{"compound": "fcc Cu Σ3(111)[1-10] symmetrical tilt grain boundary with As solute", "system": "solute coverage of one atom per 0.66 nm²", "method": "PBEsol", "remark": "the same calculation in r2SCAN missed its lab check", "solute segregation energy to the lowest-energy site from a substitutional site in bulk Cu (negative if bound) [eV]": -0.02}